Calculated properties

| Formula | Space group | Case | Theory | Remark | Bader charge of the Au atom in charge state -3 [e] | Bader charge of the Au atom in charge state -5 [e] |
|---|---|---|---|---|---|---|
| HfZrO4 | Cmmm | interstitial Au | r2SCAN meta-GGA | this charge state isn't settled | -0.98 | -1.59 |